DFT results

With AM05, we obtain for rock salt AlN (biaxially strained by -3.6% in the (001) plane, cell otherwise fixed) a lowest optical-branch frequency at the BZ center (negative for an imaginary mode) of 443.9 cm⁻¹, a mean electronic dielectric constant ε_∞ of 4.949, a long-wavelength index of refraction (isotropic average) of 2.225 and an optical anisotropy Δn (n_e − n_o) of 0.039. Measurements on unstrained AlN (P63mc) find an electronic permittivity of 4.6 and a refractive index of 2.11 (at 1550 nm, 300 K).